Simulation summary

* CsRb3Pd2H8 (No. 81): SOGGA mean electronic relative permittivity 2.904, long-wavelength refractive index (mean over directions) 1.704, birefringence (extraordinary less ordinary index) 0.023
* BeMgSi2P4 (No. 82): DFT-PBEsol (remark: doubtful) mean electronic relative permittivity 9.542, mean lattice thermal conductivity at 300 K 29.82 W/(m K), lattice thermal conductivity across the c axis at 300 K 30.48 W/(m K), lattice thermal conductivity along the c axis at 300 K 28.50 W/(m K), mean lattice thermal conductivity at 300 K with a single isotope of each element 30.51 W/(m K), long-wavelength refractive index (mean over directions) 3.089
* NaCuC2 (No. 123), +2% (110) biaxial strain: DFT-PBEsol (remark: doubtful) mean electronic relative permittivity 4.660, long-wavelength refractive index (mean over directions) 2.159
* CsRbHfCl4Br2 (No. 119): DFT-PBEsol mean electronic relative permittivity 3.156, long-wavelength refractive index (mean over directions) 1.776, birefringence (extraordinary less ordinary index) 0.041
* BeCd3Se2Te2 (Fmm2): DFT-r2SCAN mean electronic relative permittivity 7.003, long-wavelength refractive index (mean over directions) 2.646
* Tl2HSCl (P4mm): DFT (LDA) (remark: doubtful: differences from other cells or methods may come from unequal k-meshes, smearings or other settings) mean electronic relative permittivity 7.103
* RbSrCaO6I (No. 146), under an applied pressure of 10 GPa: HLE16 mean electronic relative permittivity 2.897, long-wavelength refractive index (mean over directions) 1.702, birefringence (extraordinary less ordinary index) 0.005
* Ca2CdO3 (Immm): DFT-PBEsol (remark: doubtful) mean electronic relative permittivity 4.944, long-wavelength refractive index (mean over directions) 2.224
* Rb2ScInI4Br2 (No. 2): DFT-PBEsol mean electronic relative permittivity 4.585, long-wavelength refractive index (mean over directions) 2.141
* Pb4STe3 (C2/m): DFT-PBEsol (remark: doubtful) mean electronic relative permittivity 27.16, long-wavelength refractive index (mean over directions) 5.211
* Mg4Se3Te (No. 8): EV93 mean electronic relative permittivity 4.493, long-wavelength refractive index (mean over directions) 2.120
* Fr2NaGaCl5F (No. 107): DFT-r2SCAN mean electronic relative permittivity 2.826, long-wavelength refractive index (mean over directions) 1.681, birefringence (extraordinary less ordinary index) -0.022